Task: estimate the DFT (r2SCAN) result for Ta3CP2 [R32].
Answer: volume 14.4 Å³ per atom

Q: What does DFT-PBEsol give for In$_2$CdSe$_2$S$_2$ [C2, #5]?
A: The volume is 26.7 Å³ per atom.

Task: estimate the DFT-PBEsol result for In replacing Si (6-fold site) in Ge$_3$Si$_3$N$_8$ [Imm2, #44] (1 in 6).
Answer: lattice constant a 5.723 Å, lattice constant b 5.736 Å, lattice constant c 8.119 Å, mean distance from the doped site to its 6 nearest neighbours 2.140 Å and change in volume per atom 4.566 %

Task: estimate the HSE06@PBE result for the (110) surface of NaAgCl2 [P4/mmm] (8.3 Å film).
Answer: electron affinity 3.17 eV

Task: estimate the DFT (LDA) result for a sheet of MoWS$_3$Te (remark: doubtful).
Answer: ionization energy 6.11 eV

Task: estimate the rSCAN result for CuAu-ordered Ga$_2$AsP.
Answer: volume 21.7 Å³ per atom

Q: What does MS2 give for an AlBNP(11$\bar{2}$0) slab [P3m1, #156] (7.9 Å film) (remark: doubtful: it includes the strain energy of another functional's geometry)?
A: The surface energy is 1.42 J/m².

Task: estimate the DFT-PBE result for InTi$_2$N [P6$_3$/mmc, #194].
Answer: density of states within about 0.4 eV of the Fermi level 0.495 states/eV per atom

Q: What does DFT-PBE give for TiGeO$_4$ [I4$_1$md, #109]?
A: The density is 4.981 g/cm³, the mean distance to the nearest neighbour is 1.918 Å, the lattice constant a is 6.437 Å, the lattice constant c is 5.938 Å, the mean distance from Ge to its 6 nearest neighbours is 1.930 Å and the mean distance from Ti to its 6 nearest neighbours is 1.970 Å.

Q: What does DFT-PBEsol give for a neutral vacancy on the In sublattice in InPtSc [P31m, #157] (27-atom cell)?
A: The mean outward shift of the defect site's first shell of neighbours is -0.146 Å and the largest shift of a host atom is 0.383 Å.

Q: What does PBE+D4 give for a (010) film of MgAl5 (about 7 Å thick ({110} on the underlying cubic axes), with In for the outermost Al)?
A: The work function is 3.75 eV.

Q: What does AM05 give for CuSr$_2$O$_4$ [I4/mmm, #139] (remark: doubtful)?
A: The density of states within about 0.4 eV of the Fermi level is 0.465 states/eV per atom.

Task: estimate the PBE+D3(BJ) result for Mo$_2$WNbS$_8$ [Pm, #6] (remark: doubtful).
Answer: density of states within about 0.4 eV of the Fermi level 0.235 states/eV per atom

Task: estimate the Buckingham (force field) result for the (101) face of rutile (titania) (12.5 Å film).
Answer: surface energy 1.85 J/m²
When TiO2 (rutile, P42/mnm) is measured, the mean surface energy is 2.2 J/m² (surface enthalpy).

Task: estimate the optB86b-vdW result for a sheet of La$_2$N$_2$IBr (remark: doubtful).
Answer: electron affinity 4.61 eV

Q: What does DFT-PBEsol give for neutral H at an interstitial site in rock-salt scandium mononitride (32-atom cell)?
A: The largest shift of a host atom is 0.122 Å.